HSE gives rhombohedral As₄Rh₄SSe₃ (R3) a formation energy of -0.81 eV per atom.

HSE predicts that YNbAl4 (F-43m) has a theoretical band gap of 0.00 eV.

OFR2 predicts that monoclinic Cd₂SSe₃TeZn₃ (Cm) has a theoretical smallest direct gap of 0.658 eV.

r²SCAN predicts that Sr2HfPtO6 (C2/m) (+3% biaxial strain in the (001) plane) has a theoretical band gap of 2.07 eV.